| compound | symmetry | theory | remark | net spin moment [μ_B/atom] |
|---|---|---|---|---|
| iron titanium tantalum oxide (FeTiTaO6) | P42nm | r²SCAN+U | - | 0.0 |
| rubidium palladium antimonide (Rb8Pd3Sb8) | C2/m | GGA-PBEsol | - | 0.0 |
| intermetallic BaEuCd2 | Fm-3m | GGA-PBE | - | 0.0 |
| Cs3GaICl5 | F-43m | GGA-PBE | - | 0.0 |
| Cs2AlF5 | P4/mmm | PBE0 | - | 0.0 |
| chromium cobalt boride (Cr2CoB2) | Immm | r²SCAN | - | 0.0 |
| lithium beryllium hydride (Li2Be5H12) | C2 | GGA-PBE | - | 0.0 |
| potassium actinium molybdenum oxide (KAcMo2O8) | P-3m1 | HSE | - | 0.0 |
| thulium lutetium oxide (TmLuO3) | R-3 | r²SCAN | 4f moments left out | 0.0 |
| PdIn2I8 | C2/m | rev-vdW-DF2 | - | 0.0 |
| LiFe(AsO4)Cl | P21/m | r²SCAN+U | - | 0.0 |
| intermetallic PdAuGa4 | R-3m | r²SCAN | - | 0.0 |